[PBE0-D3(BJ)/SMD//B3LYP-D4 with 12 explicit outer waters] complexation equilibrium [Ba(H2O)9]²⁺ + H3SiO4⁻ ⇌ [Ba(H3SiO4)(H2O)7]⁺ + 2 H2O in water, ligand, in any protonation state: silicate (remark: the same calculation in ωB97M-V/SMD missed its lab check; the method's mean absolute error on like measurements is 2.2 log units): log K for binding at 25 °C = -2.9